DFT results

Q: What does r²SCAN+SOC give for a Si_Mo⁰ center (site 1 of 2) in Mo3Nb2Si10 (Fmmm) (45-atom supercell, referenced to the pure elements) (remark: doubtful: it includes the strain energy of another functional's geometry)?
A: The formation energy E_f is 4.31 eV.

Q: What does PET-MAD-S 1.6 (machine-learned potential) give for a V_Mg⁰ center (site 1 of 3) in AlMg5Pt6 (Immm) (24-atom supercell, referenced to the pure elements)?
A: The formation energy E_f is 2.26 eV.

Q: What does M05 give for Au4SiGeO6 (P1)?
A: The onset energy of strong light absorption (abs. coeff. 10/μm) is 4.649 eV, the optical reflectance for 589 nm light is 13.34 %, the refractive index at 589 nm is 2.151, the k at 589 nm is 0.000, the refractive index at 193 nm is 2.366 and the k at 193 nm is 1.081.

Task: estimate the SevenNet-l3i5 (machine-learned potential) result for Ag5Au2In16Ni (I222).
Answer: highest phonon frequency at q = 0 for the cell used in the calculation 124.4 cm⁻¹ and energy relative to the composition-weighted average of Ag3AuIn8 and Ni3AuIn8 in their Ibam forms 0.318 meV/atom

Task: estimate the rev-vdW-DF2 result for Li substituting for Mo in TaMoN (P4/nmm) (6.25% Li).
Answer: near-Fermi-level density of states (DOS, window half-width ≈ 0.4 eV) 0.319 states/eV per atom

Q: What does revTPSS give for a neutral Sb vacancy in BaSrAg2Sb2 (P-3m1) (24-atom cell) (remark: doubtful: the moment doesn't fit the electron count, so bands are partly filled on this k-mesh)?
A: The total magnetization of the cell is 0.554 Bohr magnetons and the largest local spin magnetic moment μ_spin is 0.026 Bohr magnetons.

Q: What does r²SCAN+SOC give for a V_Hf⁰ center (6-fold site) in Hf3N2Sn (P63/mmc) (36-atom supercell, referenced to the pure elements) (remark: doubtful: it includes the strain energy of another functional's geometry)?
A: The formation energy E_f is 2.63 eV.

Q: What does rev-vdW-DF2 give for the MAX-phase CGaV2(10-10) surface (12.6 Å thin film) (remark: doubtful: it includes the strain energy of another functional's geometry)?
A: The surface energy γ is 3.15 J m⁻².